Computed values

| crystal | symmetry | theory | result |
|---|---|---|---|
| CoMg₂Br₆ | P3̄1m, trigonal | r²SCAN+U+rVV10 | minimum cobalt–bromine bond distance d_min 2.61 Å; minimum magnesium–bromine bond distance d_min 2.66 Å |
| Pu₂BaCs₂O₇ | I4/mmm, tetragonal | r2SCAN meta-GGA | minimum plutonium–oxygen bond distance d_min 1.96 Å; minimum barium–oxygen bond distance d_min 2.94 Å; minimum cesium–oxygen bond distance d_min 3.12 Å |
| Pa₂ThO₆ | P3̄m1, trigonal | r2SCAN meta-GGA | minimum protactinium–oxygen bond distance d_min 2.33 Å; minimum thorium–oxygen bond distance d_min 2.40 Å |
| Pd₂Ba₆I₃Br | C2/m, monoclinic | r²SCAN+rVV10 | minimum barium–palladium bond distance d_min 3.16 Å; minimum barium–bromine bond distance d_min 3.36 Å; minimum barium–iodine bond distance d_min 3.54 Å |
| Dy₃SbO₃ | C2/m, monoclinic | r2SCAN meta-GGA | minimum dysprosium–oxygen bond distance d_min 2.19 Å; minimum dysprosium–antimony bond distance d_min 3.16 Å |
| Ni₂Co | I4₁/amd, tetragonal | r2SCAN meta-GGA | Co–Co nearest-neighbor distance 2.41 Å; minimum cobalt–nickel bond distance d_min 2.43 Å; Ni–Ni nearest-neighbor distance 2.45 Å |
| PdCs₂Br₄Cl₂ | I4/mmm, tetragonal | r²SCAN+rVV10 | minimum palladium–chlorine bond distance d_min 2.34 Å; minimum palladium–bromine bond distance d_min 2.49 Å; minimum cesium–chlorine bond distance d_min 3.66 Å |
| TiNaRbF₆ | P312, trigonal | r2SCAN meta-GGA | minimum titanium–fluorine bond distance d_min 1.88 Å; minimum sodium–fluorine bond distance d_min 2.28 Å; minimum rubidium–fluorine bond distance d_min 2.82 Å |
| Ti₂ZrTe | Cmcm, orthorhombic | r2SCAN meta-GGA | minimum titanium–tellurium bond distance d_min 2.75 Å; minimum zirconium–tellurium bond distance d_min 2.91 Å |
| In₄Ag₈Ca | I4/mmm, tetragonal | r2SCAN meta-GGA | minimum silver–indium bond distance d_min 2.82 Å; Ag–Ag nearest-neighbor distance 2.87 Å; minimum calcium–silver bond distance d_min 3.37 Å |
| InSbTe₂ | R3̄m, rhombohedral | r²SCAN+rVV10 | minimum antimony–tellurium bond distance d_min 3.11 Å; minimum indium–tellurium bond distance d_min 3.19 Å |
| Mo₂Te₃Se | P3m1, trigonal | r²SCAN+rVV10 | minimum molybdenum–selenium bond distance d_min 2.56 Å; minimum molybdenum–tellurium bond distance d_min 2.71 Å |
| V3Rh2Pd3 | Immm | r2SCAN meta-GGA | minimum vanadium–rhodium bond distance d_min 2.55 Å; minimum vanadium–palladium bond distance d_min 2.66 Å; Pd–Pd nearest-neighbor distance 2.69 Å |
| C₉H₁₃ClNO₂P | P1̄, triclinic | r²SCAN+rVV10 | minimum carbon–hydrogen bond distance d_min 1.08 Å; C–C nearest-neighbor distance 1.38 Å; minimum carbon–oxygen bond distance d_min 1.40 Å; minimum carbon–nitrogen bond distance d_min 1.46 Å; minimum phosphorus–oxygen bond distance d_min 1.47 Å; minimum phosphorus–chlorine bond distance d_min 2.06 Å |
| Re₂CuNaO₈ | C2/m, monoclinic | r2SCAN meta-GGA | minimum rhenium–oxygen bond distance d_min 1.71 Å; minimum copper–oxygen bond distance d_min 2.01 Å; minimum sodium–oxygen bond distance d_min 2.29 Å |
| Rb₅OBr | C2/c, monoclinic | r²SCAN+rVV10 | minimum rubidium–oxygen bond distance d_min 2.68 Å; minimum rubidium–bromine bond distance d_min 3.35 Å |